When fcc Cu Σ5 (001) twist grain boundary containing Mn (Cu substitutional site, 2.8 Å off the boundary plane, 1 solute/0.64 nm²) is calculated with r2SCAN (remark: this method missed its lab check), the segregation energy from a substitutional site in bulk Cu (negative if bound) is -0.03 eV.
When C on O's site with added H near the interface of amorphous HfO2 on amorphous InGa3Zn2O8 (6.8 Å into the amorphous InGa3Zn2O8 from interface 2) is calculated with r2SCAN (remark: one site in one model; the defect moves or rebonds away from this site; an unsure charge correction; the passivant doesn't stay bonded at the defect; includes a wider rearrangement of the stack; not checked against measurements), the binding energy (positive if bound) relative to interstitial H 4.9 Å into the amorphous InGa3Zn2O8 (Fermi level at the VBM of amorphous InGa3Zn2O8) is -0.47 eV, the binding energy (positive if bound) relative to interstitial H 4.9 Å into the amorphous InGa3Zn2O8 (Fermi level at mid-gap of amorphous InGa3Zn2O8) is -0.47 eV and the binding energy (positive if bound) relative to interstitial H 4.9 Å into the amorphous InGa3Zn2O8 (Fermi level at the CBM of amorphous InGa3Zn2O8) is -0.47 eV.
We ran rev-vdW-DF2 on the splitting of surface-bound ZnF into adsorbed zinc and fluorine atoms on Pt(111) and found that its Zn-F distance in the transition state (breaking bond) is 3.62 Å, its magnitude of the transition state's imaginary frequency (rigid slab) is 57 cm-1, its net Bader charge on the adsorbate in the transition state is -0.03 e and its zero-point correction to the forward barrier is -0.01 eV.
When a shorted capacitor of polar (Pca21) ZrO2 (001) between Mo(110) electrodes (8 cation planes thick, bcc Mo strained to fit the film, abrupt single-domain model, polarization counted from cubic fluorite, with 1/2 O removed and 1/2 N added for each outermost cation at its top interface, polarized away from the top interface, at the interface that the polarization points toward) is calculated with r2SCAN+rVV10 (remark: not checked against measurements; the film reconstructed here), the distance from the film's outermost cations to the electrode's first plane is 2.54 Å, the buckling of the electrode's first plane is 0.42 Å, the Bader charge of the nearer half of the electrode is 0.50 e/nm², the mean Bader charge of the film's outermost O is -1.26 e and the greatest height of the film's O beyond its outermost cations is 1.26 Å.
When N₂H₄(ads) on clean Ta(110) (non-dissociative adsorption, θ = 0.81 nm⁻²) is calculated with r2SCAN+rVV10, the shortest bond from adsorbate N to surface Ta is 2.34 Å, the largest change in N-N bond length on adsorption is 0.028 Å and the largest change in N-H bond length on adsorption is 0.009 Å.
We ran RPBE ΔSCF on r2SCAN+rVV10 geometries on a C atom (bonded to O and 2 C, and to Pd of the surface; C-O 1.32 Å, C-C 1.46 to 1.51 Å, C-surface Pd 2.19 Å) of intact adsorbed acetylacetone (enol) on adsorbate-free Pd(111) (surface concentration Γ = 0.95 nm⁻²) (remark: not checked against measurements) and found that its core-level C 1s binding-energy shift (relative to C bonded to O and 2 C in gaseous Hacac, 1.25, 1.43 and 1.50 Å from its heavy neighbours, after adding the adsorbate-free surface's work function) is -2.08 eV.
We ran RPBE//rev-vdW-DF2 on the reaction SiBrI3* → SiI3* + Br* on Si-terminated hexagonal MoSi2(10-11) (remark: the reactant is unbound in this method, so this means little) and found that its activation barrier from the adsorbed reactant is 0.81 eV.
We ran r2SCAN on an O atom (of a hydroxyl; neighbours In at 2.12 Å (which has 6 O), In at 2.24 Å (4 O), In at 2.50 Å (6 O); H at 1.003 Å; 1.0 Å from the defect) at interstitial H (charge -1; as a hydroxyl; nearest metals Zn at 2.4 Å, In at 2.6 Å, In at 2.9 Å, In at 3.0 Å and In at 3.0 Å) in amorphous In-Zn oxide (In:Zn = 5:1) (remark: such values missed their lab check; a learned potential made the glass; the structure isn't a minimum in HSE06; it may ionize in a larger cell; metals trap two of the electrons, and in HSE06 such forms are almost never as stable as charge +1; includes a lasting rearrangement of the glass) and found that its quadrupole coupling C_Q of ¹⁷O is -4.62 MHz and its field-gradient asymmetry η is 0.51.
We ran r2SCAN molecular dynamics on the recoil ejection of SiF from the surface of H/Si(110) (initially one H atop each surface Si) with 0.8 × 10¹⁴ cm⁻² of the H replaced by F (one run with SiF recoiling as a unit at an initial 10.1 eV along the outward normal, bound to the surface by 3 Si–Si bonds, its Si starting 1.31 Å below the uppermost atom, 1.25 nm² supercell at 0 K) and found that its kinetic energy of the SiF along the normal (at 93.6 fs) is 0.99 eV and its kinetic energy of the SiF along the normal (at 120.6 fs) is 0.64 eV.
We ran harmonic transition-state theory on RPBE//rev-vdW-DF2 on the reaction Ir(EtCp)(chd)* + H* → Ir(chd)* + EtCpH* on Ir(100) (EtCpH: 1-ethylcyclopentadiene, chd: 1,3-cyclohexadiene) (remark: an adsorbed state has a lower form, perhaps behind a barrier; only an estimate, as no saddle converged) and found that its log10 of the forward rate constant in s⁻¹ (200 °C, per site at unit coverages) is 7.2, its log10 of the forward rate constant in s⁻¹ (300 °C, per site at unit coverages) is 8.0 and its log10 of the forward rate constant in s⁻¹ (400 °C, per site at unit coverages) is 8.5.
We ran r2SCAN+rVV10//rev-vdW-DF2 on AlH(CH3)2 adsorbed on Al/Sc-terminated Al3Sc(111) precovered with 8.6 CH3 per nm² (1.16 nm² cell) (remark: the same calculation in rev-vdW-DF2 missed its lab check on clean surfaces) and found that its adsorption energy (negative if bound) is -0.60 eV.
We ran transition-state theory on PBEsol with r2SCAN+rVV10's prefactor on a lone Ge ad-atom on Al(100) (remark: the same calculation in r2SCAN+rVV10 missed its lab check on barriers; the prefactor is assumed, and may be tenfold off) and found that its rate per path of exchange with a surface atom (25 °C) is 94 s⁻¹, its rate per path of exchange with a surface atom (100 °C) is 12000 s⁻¹, its rate per path of exchange with a surface atom (250 °C) is 3.1e+06 s⁻¹ and its rate per path of exchange with a surface atom (400 °C) is 6.6e+07 s⁻¹.
When wurtzite GaN with Be on 25% of the cation sites and Hf on 25% of the cation sites (stress-free, one quasi-random Ga24Be12Hf12N48 cell) is calculated with r2SCAN+rVV10, the mean internal parameter u is 0.3968.
When an O atom (bonded to 3 In and 1 Zn; 2.87 Å from the defect) at an O vacancy (charge 0; the missing O was bonded to 2 In and 2 Zn; nearest metals In at 1.7 Å, In at 2.0 Å, Zn at 2.1 Å, Zn at 2.5 Å and In at 3.6 Å) in amorphous InZnO_x (In/Zn = 1/1) is calculated with r2SCAN (remark: such values missed their lab check; a learned potential made the glass; the sign means little, as η is near 1), the quadrupole coupling C_Q of ¹⁷O is 1.70 MHz and the field-gradient asymmetry η is 0.98.
We ran harmonic transition-state theory on r2SCAN+rVV10//rev-vdW-DF2 on SiI₃N(C(CH₃)(NCH(CH₃)₂))(CH(CH₃)₂)* → iPr-amd* + SiI₃* on Ni/Si-terminated NiSi(010) (axes b < a < c) (iPr-amd: N,N'-diisopropylacetamidinate) (remark: the same calculation in rev-vdW-DF2 missed its lab check on barriers; an adsorbate has partly split; the surface itself rearranges; a lower path, on which other bonds change too, may exist; only an estimate, as no saddle converged; further bonds break past the saddle) and found that its log10 of the backward rate constant in s⁻¹ (300 °C, per site at unit coverages) is -19.1.
We ran r2SCAN on Cu6Sn5 [C2/c] (η′-phase structure, axes b < c < a, β = 98°, in shear on (110) along [-110], other stresses relaxed) and found that its strain normal to the plane (at 19.2% shear strain) is 2.2 %, its strain normal to the plane (at 21% shear strain) is 2.8 % and its strain normal to the plane (at 24.5% shear strain) is 5.4 %.